DFT results

| Crystal | System | Functional | Remark | Zn 1s binding energy shift in the initial-state approximation, relative to the Zn mean in the pristine film [eV] | Zn 1s binding energy shift in the initial-state approximation, relative to the same atom without the defect [eV] |
|---|---|---|---|---|---|
| low-density amorphous InGaZnO<sub>4</sub> (5.24 g/cm³) | Zn atom (bonded to 4 O; 3.09 Å from the defect) at an O vacancy holding one H (charge -1; as H on metal; the missing O was bonded to 2 Ga and 1 Zn; nearest metals Ga at 1.8 Å, Ga at 1.9 Å, Zn at 2.4 Å, Zn at 3.1 Å and Zn at 3.3 Å) | DFT (r2SCAN) | not checked against measurements; a learned potential made the glass; metals trap two of the electrons, and in HSE06 such forms are almost never as stable as charge +1; without the cell's charged background, about 0.2 eV higher per unit of positive charge; with the core hole its sign may differ | -0.07 | 0.14 |